Computed values

Q: What does LDA give for polar orthorhombic Hf$_{0.5}$Zr$_{0.5}$O$_{2}$ (S.G. 29, Pca21), 3.12% O site vacancies, uncompensated ((111) thin film, in-plane biaxial strain +2%, one Hf$_{16}$Zr$_{16}$O$_{62}$ quasirandom supercell, homogeneous ferroelectric switching along the Pbcm path in which O²⁻ penetrates the cation planes) (remark: the same calculation in r2SCAN+rVV10 missed its lab check; real films switch at far lower fields)?
A: The homogeneous-switching coercive field from the path's steepest slope, forward is 15.8 MV/cm and the ideal coercive field from the steepest point of the switching energy profile, backward is 16.3 MV/cm.

Task: estimate the r2SCAN result for Mo migration by the vacancy mechanism in TiSi2 [Cmcm] (on Ti's site, paired with a vacancy of Ti, axes a < c < b) (remark: this method missed its lab check).
Answer: diffusion activation energy at constant vacancy concentration 5.12 eV

Q: What does r2SCAN+rVV10 give for a surface Hf atom (bonded to 6 O, and to Se of the adsorbate; 1.8 Å below the adsorbate-free surface's top heavy atom) beside intact adsorbed H2Se on (-111)-oriented monoclinic HfO$_{2}$ after surface hydroxylation (2.3 × 10¹⁴ terminal and 2.3 × 10¹⁴ bridging OH groups/cm²) (adsorbed at a surface density of 0.76 × 10¹⁴ per cm²) (remark: at best metastable, as a reacted form is lower)?
A: The smallest bond length d(Hf–O) is 2.03 Å, the maximum Hf–O bond length is 2.24 Å and the interatomic distance of the Hf-Se bond (substrate to adsorbate) is 3.03 Å.

Q: What does transition-state theory on HSE06-D3(BJ)//r2SCAN+rVV10 with a CCSD(T) cluster correction give for the reaction O-SiF3* + H2O → O-SiF2(OH)* + HF (co-reactant's ligand exchange; following O-H* + SiF4 → O-SiF3* + HF; the grafted Si is bonded to one O of the surface) on OH-terminated α-cristobalite SiO$_{2}$(101) with 4.9 OH nm⁻² as single silanols (calculated in a cell of 1.63 square nanometers) (remark: r2SCAN+rVV10 missed its lab check on barriers; a higher saddle may lie on the way)?
A: The log10 reaction rate (s⁻¹ per free site, from the gas, 1 Torr, 100 °C) is -3.9, the log10 reaction rate (s⁻¹ per free site, from the gas, 1 Torr, 200 °C) is -3.0, the log10 reaction rate (s⁻¹ per free site, from the gas, 1 Torr, 300 °C) is -2.4, the log10 reaction rate (s⁻¹ per free site, from the gas, 1 Torr, 400 °C) is -2.0, the log10(k/s⁻¹) from the adsorbed state at 100 °C is -1.9 and the log10(k/s⁻¹) from the adsorbed state at 200 °C is 0.8.

Task: estimate the optB86b-vdW on r2SCAN geometries result for Cd on Zr's site in ZrC [Fm-3m] (rich limits set by the pure elements or spontaneous vacancies, ignoring other compounds) (remark: not checked against measurements).
Answer: defect formation energy of dissolved Cd, Zr-rich chemical potentials, bulk Cd reference 6.14 eV and defect formation energy of dissolved Cd, C-rich chemical potentials, bulk Cd reference 4.95 eV

Q: What does RPBE//rev-vdW-DF2 give for conversion of the ring species cyclo[CH(SiI$_{2}$)CHCHCHCH]* to cyclo[CH(SiI)CHCHCHCH]* with release of I* onto Co/Si-terminated CoSi$_{2}$(110) (remark: no saddle, as the path falls straight to the products; the top lies below the separated reactants or products)?
A: The peak energy of the proposed reaction pathway with respect to the adsorbed reactant is -0.24 eV.

Task: estimate the r2SCAN result for palladium substituting for germanium in rutile germania (μ$_{tot}$(q = 0) = 0 μB, μ$_{tot}$(q = -1) = 1 μB) (remark: such barriers missed their lab check, and real ones can be far lower).
Answer: classical electron trapping barrier from configuration-coordinate potential energy curves, defect charge 0 before capture 0.12 eV, Marcus barrier for electron capture in charge state 0 0.12 eV, ΔE$_{b}$ for hole capture, q = -1 (classical, from potential energy curves along the configuration coordinate) 0.48 eV and Marcus barrier for valence-band hole capture by the -1 charge state 0.41 eV

Q: What does r2SCAN on HSE06 geometries give for potassium substituting for gallium in beta-gallium(III) oxide [C2/m, no. 12] (charge +1, spin 3/2, on the Ga site with 4 O at a mean 1.84 Å, about C1 symmetry, nucleus: O with 2 Ga at 1.98 to 1.99 Å and 1 K at 2.22 Å, with the most spin) (remark: a lower, rearranged state exists)?
A: The e²qQ/h for ¹⁷O is -12.3 MHz and the Voronoi spin population of the atom is 0.807 electrons.